Computed values

1. CaAu12 (I4/mmm): r²SCAN DOS(EF) 0.23 per eV per atom
2. Ba2Pt2InSn3 (Cm): r²SCAN DOS(EF) 0.37 per eV per atom
3. C14 Laves phase ScTc2: r²SCAN DOS(EF) 1.04 per eV per atom
4. Sr4Ru4O11 (Pm): r²SCAN DOS(EF) 0.34 per eV per atom
5. Zr12TiAl3 (P4/mmm): r²SCAN DOS(EF) 0.91 per eV per atom
6. CaPtBi (Pnma): r²SCAN DOS(EF) 0.41 per eV per atom
7. LaFe6Sn6 (P6/mmm): r²SCAN DOS(EF) 0.51 per eV per atom
8. Ba3Pt2ScO9 (P-3m1): r²SCAN DOS(EF) 0.56 per eV per atom
9. W2CoP3 (C2/m): r²SCAN DOS(EF) 0.42 per eV per atom
10. La2NiCu (Amm2): r²SCAN DOS(EF) 0.99 per eV per atom
11. Y2MnIr4P3 (P-4m2): r²SCAN DOS(EF) 0.37 per eV per atom
12. RbPtSi (Cmce): r²SCAN DOS(EF) 0.23 per eV per atom